Computed values

Within rev-vdW-DF2, a neutral Hf vacancy in a sheet of Hf₂TiTe₆ (supercell size: 27 atoms, reference: pure elements) (remark: doubtful: it includes the strain energy of another functional's geometry) is found to have an energy of formation of 4.28 eV.
A neutral Ag vacancy in MgLaAgSi2 (I-4m2) (25-atom cell, from the pure elements) was studied in r2SCAN, where its energy of formation equals 1.12 eV.
A neutral Br-on-Cl antisite in Rb₂HfClBr₅ (#107) (supercell size: 36 atoms, reference: pure elements) was studied in r2SCAN, where its energy of formation equals 0.44 eV.
A neutral N vacancy (4-fold site) in SrHf2N3 (Immm) (30-atom cell, from the pure elements) was studied in PET-OMat-S (machine-learned potential), where its energy of formation equals 3.81 eV.